Simulation summary

At the PET-OMat-S (machine-learned potential) level, Sn3MgN (space group No. 221) shows an elastic constant C11 of 39.91 GPa, an elastic constant C12 of 59.03 GPa and an elastic constant C44 of -7.58 GPa.

According to PET-OMat-S (machine-learned potential), Pd2F5 (space group C2/c) has a shear modulus (VRH average) of 13.85 GPa, a polycrystalline Young's modulus (Hill) of 37.91 GPa, a Poisson's ratio from the Hill-averaged bulk and shear moduli of 0.368, a polycrystalline P-wave velocity of 3.576 km s⁻¹, a shear sound speed (polycrystalline) of 1.632 km s⁻¹ and an elastic-constant Debye temperature TD of 227.0 K.

According to r2SCAN+D3(BJ), ordered In0.75Ga0.25Se (space group No. 156) (under uniaxial strain of -2.4% in the [11-20] direction, other dimensions fixed) has an average nearest-neighbor distance of 2.585 angstrom, a min. Se–1NN distance of 2.499 angstrom and a maximum distance from Se to its first-shell neighbors of 2.622 angstrom.

According to PET-OMAD-S (machine-learned potential), MoTa2Si2C5 (space group No. 156) (P3m1 ordering, 36% unlike pairs) has a ΔHf of 0.13 eV/atom.

At the rev-vdW-DF2 level, gold(III) fluoride (AuF3) (space group No. 12) (lattice fixed to that of CuF3) (remark: doubtful: a missing or small moment may come from starting with too little spin, or none) shows a D(E) averaged from about 0.2 eV below to about 0.2 eV above EF of 0.433 states/eV per atom.

According to GGA-PBEsol, Cd3Mg3S4Se2 (space group No. 156) ((0001)-plane biaxial strain: +3%) has a conduction-band effective mass of 0.16 m0.

According to PBEsol+DMFT, Pd3AuSn2Sb6 (space group R-3) has a highest long-lived on-site d-electron moment in the paramagnetic (PM) phase of 0.000 μ_B, a largest equal-time local magnetic moment of any d shell of 0.746 μ_B and a quasiparticle mass enhancement of 1.004.

At the r2SCAN meta-GGA level, Au5TiAs (space group No. 123) shows a mass per unit volume of 14.12 g/cc, an average nearest-neighbor distance of 2.793 angstrom, a unit-cell edge length a of 4.121 angstrom, a lattice parameter c of 7.672 angstrom and an average first-shell bond length around the Au site of 2.869 angstrom.

According to r2SCAN meta-GGA, MnGa2Al6 (space group P-62m) (-1% uniaxial strain along [0001]) has a theoretical band gap Eg of 0.00 eV.

At the optPBE-vdW level, wurtzite indium nitride (space group No. 186) (sheared by +1.12% between the [1-100] and [11-20] axes) shows an elastic strain energy of 0.308 meV/atom and a shear component of the stress tensor of 0.562 GPa.

According to r2SCAN+rVV10, ordered Ge0.5Si0.5C (space group No. 160) (remark: without LO-TO splitting) has a highest optical phonon frequency at Γ of 905 cm⁻¹.

According to HSE06+D3, indium monosulfide (InS) (space group No. 194) (at 2 gigapascals) has a unit-cell edge length a of 3.826 angstrom, a lattice parameter c of 15.91 angstrom, a mass per unit volume of 4.836 g/cc, an average nearest-neighbor distance of 2.496 angstrom, a min. S–1NN distance of 2.496 angstrom and a maximum distance from S to its first-shell neighbors of 2.496 angstrom. Experiment gives InS (Pnnm) at ambient pressure a density of 5.18 g/cm³.

At the GGA-PBEsol level, NiS2O7 (space group No. 2) shows a V/N of 12.9 Å³ per atom.

According to r2SCAN meta-GGA, Al3Rh2 (space group No. 164) has a D(E) averaged from about 0.2 eV below to about 0.2 eV above EF of 0.551 states/eV per atom.

At the r2SCAN meta-GGA level, OsMnBaO6 (space group No. 149) (magnetic configuration: parallel) shows a net magnetization of 0.27 μ_B/atom.

According to HSE06 hybrid DFT, Mo2WTe6 (space group No. 12) ((001)-plane biaxial strain: +1.2%) (remark: doubtful: the average over energy may be far from the value at the Fermi level itself, and can even change the other way) has a D(E) averaged from about 0.2 eV below to about 0.2 eV above EF of 0.464 states/eV per atom.

According to r2SCAN+D3(BJ), FeO4 (space group No. 121) (lattice fixed to that of RuO4) has a shear modulus (VRH average) of 3.62 GPa, a polycrystalline Young's modulus (Hill) of 8.58 GPa, an elastic constant C11 of 12.99 GPa, an elastic constant C12 of -1.39 GPa and an elastic constant C13 of 1.96 GPa.

At the optPBE-vdW level, chalcopyrite CdSnAs2 (space group I-42d) (+1% uniaxial strain along [100]) shows a V/N of 30.0 Å³ per atom.

According to PET-OMat-S (machine-learned potential), Cd2Pb4Se5Te (space group No. 164) has a bulk modulus B0 of 47 GPa.

At the r2SCAN+D3(BJ) level, AgPdBr6 (space group No. 12) ((001)-plane biaxial strain: +0.5%) shows a D(E) averaged from about 0.2 eV below to about 0.2 eV above EF of 0.348 states/eV per atom, an elastic strain energy of 0.080 meV/atom and an avg. in-plane stress (+ = tension) of 0.135 GPa.

According to SevenNet-0 (machine-learned potential), CuInO (space group No. 11) (remark: doubtful: it relaxed to a cell whose proportions differ from the given one's by over 8%; without LO-TO splitting) has a highest optical phonon frequency at Γ of 634 cm⁻¹.

At the GGA-PBEsol level, sodium bismuth sulfide (NaBiS2) (space group No. 141) shows an energy relative to the R-3m phase of 22.70 meV/atom.

According to SevenNet-l3i5+D3(BJ) (machine-learned potential), lanthanum disilicate (La2Si2O7) (space group No. 12) has a lowest optical-branch frequency at the BZ center (negative for an imaginary mode) of 48.94 cm⁻¹.

According to HISS, Al3NiRhPt (space group No. 99) has a D(E) averaged from about 0.4 eV below to about 0.4 eV above EF of 0.244 states/eV per atom.